compound; symmetry; functional; spectral reflectance R(λ) at 450 nm [%]; spectral reflectance R(λ) at 550 nm [%]; spectral reflectance R(λ) at 633 nm [%]; spectral reflectance R(λ) at 650 nm [%]
Ga2In3Mg4; C2/m, monoclinic; r2SCAN; 79; 78; 73; 73